{"compound": "Ho2O2(SO4)", "space_group": "#15", "method": "HSE", "remark": "4f levels left out", "theoretical Eg [eV]": 7.14}